Calculated properties

rev-vdW-DF2//r2SCAN+rVV10 run on amorphous SiO2 with 4.1 OH per nm², reaction PhPO3H2 → C6H6O3P* + H* (by O-H scission, opening one of the surface's Si-O bonds; PhPO3H2 = phenylphosphonic acid), 1.45 nm² cell (remark: not checked against measurements; one patch of a glass that a learned potential made; the slab has a lower form) finished: reaction energy (from the separated reactants to the adsorbed products, with the surface annealed) = -1.11 eV
transition-state theory on rev-vdW-DF2//r2SCAN+rVV10 run on bare Cu(111) surface, reaction [C6H12S]H* + RuO4 → [C6H12S]ORuO2(OH)* at a full inhibitor layer of hexanethiol (bound by HexSH → C6H13S* + ½ H2; 6.1 per nm²), 1.48 nm² periodic slab, gas held at 10 Pa (remark: not checked against measurements; from a constrained structure, not a true saddle; other bonds change too; the top may be a constrained point on the way into the layer; with estimated vibrations) finished: log10 of the net rate per site in s⁻¹, ignoring competing reactions (150 °C) = -15.0, log10 of the net rate per site in s⁻¹, ignoring competing reactions (250 °C) = -12.1, log10 of the net rate per site in s⁻¹, ignoring competing reactions (350 °C) = -10.0
optB88-vdW//rev-vdW-DF2 run on loss of one H atom from adsorbed AlH₂I to the Al/Sc-terminated Al₃Sc(111) surface, leaving AlHI* and H* (remark: the same calculation in rev-vdW-DF2 missed its lab check) finished: activation barrier from the adsorbed reactant = 0.04 eV, energy of the transition state relative to the gas-phase reactant = -1.84 eV
harmonic transition-state theory on rev-vdW-DF2 run on the reaction Ru(dmpd)2* → Ru(CH3C(CH)CHC(CH2)CH3)(dmpd)* + H* on Ru(0001) precovered with 3.8 NH per nm², 1.59 nm² cell, dmpd: 2,4-dimethylpentadienyl (remark: this method missed its lab check on clean surfaces' barriers; the barrier may be too low, as DFT didn't follow the whole path; may be too fast, as any rise to the separated fragments isn't counted) finished: log10 of the forward rate constant in s⁻¹ (200 °C) = 12.1, log10 of the forward rate constant in s⁻¹ (300 °C) = 12.3, log10 of the forward rate constant in s⁻¹ (400 °C) = 12.4
DFT-r2SCAN run on amorphous In-Ga-Zn-O (In:Ga:Zn = 10:1:1), O atom (bonded to 4 In; 3.42 Å from the defect) at an O vacancy holding two H (charge 0; as two H on metals; the missing O was bonded to 3 In and 1 Zn; nearest metals In at 2.1 Å, In at 2.2 Å, Zn at 2.3 Å, In at 3.1 Å and In at 3.2 Å) (remark: such values missed their lab check; a learned potential made the glass) finished: quadrupole coupling C_Q of ¹⁷O = -2.13 MHz, field-gradient asymmetry η = 0.84
PBEsol on r2SCAN geometries run on SiC [F-43m], antiphase boundary on (110), after sliding sideways from the ideal structure, under 2% compressive biaxial strain in the plane (remark: not checked against measurements) finished: fault energy = 2159 mJ/m²
ωB97M-V/C-PCM//B3LYP-D4 run on the aqueous cleavage of the Si-O bond of Si(OH)3-OB(OH)2 (a cluster model of borosilicate glass) by OH⁻, 3 further explicit waters, etchant at 1 mol/L, associative path (remark: this method missed its lab check) finished: Gibbs energy barrier at 25 °C (largest rise from the reactants or any minimum reached first) = 59.5 kJ/mol, log10 of the Eyring rate per bond in s⁻¹ (25 °C, 1 mol/L of etchant) = 2.4
r2SCAN on HSE06 geometries run on diamond cubic Si [Fd-3m], Sb on Si's site next to interstitial C, charge 0, spin 1/2, about Cs symmetry, nucleus: Si with 1 C at 1.77 Å and 2 Si at 2.29 Å, with the most spin finished: net spin on the atom (in its Voronoi cell) = 0.373 electrons
ωB97X-D3(BJ) run on gaseous BH2(AsH3), name: (arsine)dihydridoboron (remark: the neutral has a lower form) finished: Hirshfeld charge on the B atom = -0.15 e, Hirshfeld charge on each lone H on the central B = -0.07 e, Hirshfeld charge on the arsine ligand = 0.30 e, Hirshfeld spin population on the B atom = 0.60, Hirshfeld spin population on each lone H on the central B = 0.04, Hirshfeld spin population on the arsine ligand = 0.32
HSE06-D3//r2SCAN+rVV10 run on adsorbed SiI₄ on a fluorinated monoclinic HfO₂ (1̄11) surface carrying 18.3 F atoms per nm², molecularly adsorbed at 0.76 per nm² (remark: not checked against measurements; the surface is metastable, as it has a lower form) finished: adsorption energy (negative if bound) = -0.90 eV
B2GP-PLYP-D3(BJ)//ωB97X-D3(BJ) run on gaseous SnFBr3, name: tribromofluorotin (remark: not checked against measurements) finished: vertical ionization energy = 11.28 eV, adiabatic ionization energy = 10.60 eV, vertical electron affinity = 1.55 eV, adiabatic electron affinity = 2.64 eV, anion vertical detachment energy = 3.48 eV
optB88-vdW//r2SCAN+rVV10 run on hydroxylated monoclinic ZrO2(-111), with 4.5 bridging OH per nm², reaction Ru(tmm)(CO)3 → Ru(tmm)(CO)2* + CO (Ru(tmm)(CO)3 = tricarbonyl(trimethylenemethane)ruthenium) at a full inhibitor layer of bis(dimethylamino)dimethylsilane (bound by SiMe2(NMe2)2 + H* → SiC4H12N* + C2H7N; 2.3 per nm²), less one molecule per cell,, 1.33 nm² cell (remark: not checked against measurements; an unconfirmed saddle) finished: transition-state energy (relative to the separated reactants) = 0.35 eV, activation barrier (from the adsorbed state) = 1.47 eV, shift of the transition-state energy by the inhibitor (inhibited less uninhibited surface, each at its best site) = -0.28 eV
r2SCAN+rVV10 run on Pca2₁ ZrO₂ with 6.25% Ga on cation sites, compensated by vacancies on 1.56% of O sites, one Zr₃₀Ga₂O₆₃ quasi-random supercell as a single-domain (001) film, equibiaxial strain of -3%, Voigt axes set with 1 on the long axis and 3 on the polarization vector counted from the fluorite structure (remark: not checked against measurements) finished: elastic constant C11 = 423 GPa, elastic constant C22 = 399 GPa, elastic constant C33 = 432 GPa, elastic constant C23 = 164 GPa, elastic constant C13 = 133 GPa, elastic constant C12 = 211 GPa
HSE06 on r2SCAN geometries run on a-InGaZnO₄, O atom (bonded to 1 In, 1 Ga and 1 Zn at 1.84 to 2.19 Å), defect-free, melt-quenched sample 2 (remark: such values missed their lab check; a learned potential made the glass) finished: quadrupole coupling C_Q of ¹⁷O = 4.94 MHz
r2SCAN+rVV10 run on dangling bond of O3≡Si• type near the SiO₂/Si₀.₇₅Ge₀.₂₅(001) interface (Si₀.₇₅Ge₀.₂₅ strained to Si), 3.6 Å into the amorphous SiO2 from interface 2, total charge 0, reaction: Si• + H2 → Si-H + H (remark: one path at one site in one model; the products have a lower arrangement; the same calculation in HSE06 missed its lab check) finished: reverse barrier = 0.08 eV, reaction energy (final less initial state) = 0.39 eV
ωB97M-V//ωB97X-D3(BJ) run on gas-phase DEA channel Mg(OAc)₂ + e⁻ → Mg(OAc) + OAc⁻ (remark: not checked against measurements) finished: thermochemical threshold energy at 0 K = 2.45 eV
scalar-relativistic ωB97M-V run on an isolated pair of neutral Ca and Au atoms, lowest electronic state found, relative to the separate atoms (remark: not checked against measurements) finished: interaction energy (0.7 Å apart) = 696.0 eV, interaction energy (0.8 Å apart) = 410.9 eV, interaction energy (0.9 Å apart) = 250.4 eV, interaction energy (1 Å apart) = 157.3 eV, interaction energy (1.1 Å apart) = 100.9 eV, interaction energy (1.2 Å apart) = 65.34 eV
PBEsol on r2SCAN+rVV10 geometries run on short-circuited CoSi₂/o-Hf₀.₅Zr₀.₅O₂/CoSi₂ heterostructure (polar Pca2_1 phase, Si-terminated electrodes, all layers (001)-oriented), t = 6 cation layers, ordered alloy, fluorite CoSi₂ strain-matched to the film, abrupt monodomain model, P = 0 for cubic fluorite (remark: not checked against measurements; the electrode is strained by up to 5.1%; the film is so thin that its interfaces distort its middle) finished: out-of-plane electric field in the film (negative if it opposes the polarization) = -0.5 MV/cm
ωB97M-V//ωB97X-D3(BJ) run on gas-phase dissociation Ag(PMe3) → Ag + PMe3 (remark: not checked against measurements) finished: bond dissociation energy at 0 K = 0.46 eV
transition-state theory on HSE06-D3(BJ)//r2SCAN+rVV10 run on amorphous TiO₂ with 4.1×10¹⁴ OH/cm², tricarbonyl(trimethylenemethane)ruthenium adsorbed on a full inhibitor layer of 3-hexyne (bound by hexyne + H* → C6H11*; 2.7 per nm²), slab cell with a surface area of 1.46 nm² (remark: not checked against measurements; one patch of a glass that a learned potential made; with estimated vibrations) finished: log10 of the rate constant of molecular desorption in s⁻¹ (150 °C) = 12.8
transition-state theory on ωB97M-V//PBE0-D3(BJ) run on gas-phase reaction PH2(SH) → PH + H2S (remark: not checked against measurements; the products need a change of spin) finished: log10 of the high-pressure rate constant in s⁻¹ (200 °C) = -13.5, log10 of the high-pressure rate constant in s⁻¹ (300 °C) = -8.8, log10 of the high-pressure rate constant in s⁻¹ (400 °C) = -5.4
HSE06-D3(BJ)//r2SCAN+rVV10 run on a-Si₃N₄ slab terminated by NH₂ (4.3 nm⁻²) and NH (4.3 nm⁻²), reaction Mo(MeCp)(CO)2(NO) → Mo(MeCp)(CO)(NO)* + CO (Mo(MeCp)(CO)2(NO) = dicarbonyl(methylcyclopentadienyl)(nitrosyl)molybdenum) at a full inhibitor layer of acetic acid (bound by AcOH + NH2* → C2H3O2* + NH3; 4.3 per nm²), slab cell with a surface area of 1.16 nm² (remark: not checked against measurements; its edge-sharing tetrahedra may be unusually reactive; one patch of a glass that a learned potential made; the slab has a lower form) finished: reaction energy (from the separated reactants to the adsorbed products) = 1.09 eV, reaction energy (from the separated reactants to the separated products) = 1.30 eV
r2SCAN-D4//ωB97M-V run on gas-phase reaction Zr(NMe2)3(StBu) → Zr(NMe2)3(SH) + Me2C=CH2 (remark: not checked against measurements) finished: activation enthalpy at 298 K (one step) = 199.5 kJ/mol
r2SCAN+rVV10 run on Y,Gd-codoped t-Hf₀.₅Zr₀.₅O₂ (P42/nmc) with 3.12% Y and 3.12% Gd on the cation sublattice and 1.56% of O sites vacant for charge compensation, stress-free, Hf₁₅Zr₁₅YGdO₆₃ SQS supercell, one configuration finished: mean Born effective charge of Y = 3.97 e, mean Born effective charge of Hf = 5.28 e, mean Born effective charge of Zr = 5.39 e, mean Born effective charge of Gd = 4.06 e, mean Born effective charge of O = -2.67 e
r2SCAN + a Boltzmann size-effect model run on C14 Laves phase Os₂Lu, single-crystalline, (0001) top surface, in-plane current with I ⟂ [112̄0], specularity parameter p = 0 at all surfaces (remark: not checked against measurements; its bulk resistivity comes from a calculation that missed its lab check; the mean free path is too short for Boltzmann transport to be reliable) finished: square-wire resistivity at 295 K (5 nm wide) = 147 μΩ cm, square-wire resistivity at 295 K (10 nm wide) = 131 μΩ cm, square-wire resistivity at 295 K (20 nm wide) = 124 μΩ cm
PBE0-D3(BJ)//ωB97X-D3(BJ) run on the gas-phase ion-pair formation e⁻ + GaMeCl → GaMe⁺ + Cl⁻ + e⁻ (remark: not checked against measurements) finished: thermochemical threshold energy at 0 K = 7.22 eV
r2SCAN-D4/SMD//B3LYP-D4 run on aqueous cleavage of the Ge-Ge bond of GeH3-GeH3 (a cluster model of germanium) by HF, 3 additional explicit water molecules, 1 M etchant, direct pathway without adduct formation (remark: this method missed its lab check; ωB97M-V's barriers for Ge and SiGe are far above those from measured etch rates) finished: Gibbs energy barrier at 25 °C (largest rise from the reactants or any minimum reached first) = 149.5 kJ/mol, log10 of the Eyring rate per bond in s⁻¹ (25 °C, 1 mol/L of etchant) = -13.4
RPBE run on F at the Σ5 symmetric tilt grain boundary on the (310) plane with [001] tilt axis in fcc Ir, one segregated atom for every 0.94 nm² of boundary (remark: only its sign in r2SCAN was checked against measurements; a lower, rearranged form isn't counted) finished: Rice-Wang change in the work of separation per solute atom (negative if embrittling) (solute at its most stable site on either fracture surface) = -3.37 eV
DFT-PBEsol run on Ti-Ni-Cu compound TiNi₂Cu [No. 59], with lattice parameters ordered a < b (remark: not checked against measurements) finished: ballistic conductance per area (across the (111) plane) = 0.641 ×10¹⁵ S/m², ballistic conductance per area (mean over all planes) = 0.646 ×10¹⁵ S/m²
DFT-r2SCAN run on amorphous In-Ga-Zn-O (In:Ga:Zn = 4:2:3), O atom (bonded to 3 In and 1 Ga; 3.02 Å from the defect) at interstitial H (charge -1; as H on metal; nearest metals In at 1.8 Å, In at 2.0 Å, Ga at 2.1 Å, In at 2.6 Å and In at 3.5 Å) (remark: not checked against measurements; a learned potential made the glass; usually not the lowest form at this charge; without the cell's charged background, about 0.2 eV higher per unit of positive charge; with the core hole its sign may differ) finished: initial-state O 1s binding-energy shift (relative to its element's mean in the defect-free film) = 0.26 eV, initial-state O 1s binding-energy shift (relative to the same atom without the defect) = -0.16 eV
LAK on r2SCAN geometries run on amorphous In-Ga-Zn-O (In:Ga:Zn = 5:1:6), O atom (bonded to 1 In and 3 Zn; 2.27 Å from the defect) at interstitial H (charge -1; as a hydroxyl; nearest metals Zn at 2.4 Å, Zn at 2.5 Å, In at 2.5 Å, Zn at 2.5 Å and In at 2.9 Å) (remark: such values missed their lab check; a learned potential made the glass; metals trap two of the electrons, and in HSE06 such forms are almost never as stable as charge +1; includes a lasting rearrangement of the glass) finished: quadrupole coupling C_Q of ¹⁷O = -1.64 MHz
DFT-r2SCAN run on amorphous In-Ga-Zn-O (In:Ga:Zn = 1:2:1), O atom (bonded to 2 In and 2 Zn; 2.94 Å from the defect) at an O vacancy (charge 0; the missing O was bonded to 2 Ga and 1 Zn; nearest metals Ga at 1.5 Å, Ga at 1.6 Å, Zn at 2.1 Å, Zn at 3.4 Å and Ga at 3.5 Å) (remark: not checked against measurements; a learned potential made the glass; with the core hole its sign may differ) finished: initial-state O 1s binding-energy shift (relative to its element's mean in the defect-free film) = 0.16 eV, initial-state O 1s binding-energy shift (relative to the same atom without the defect) = 0.27 eV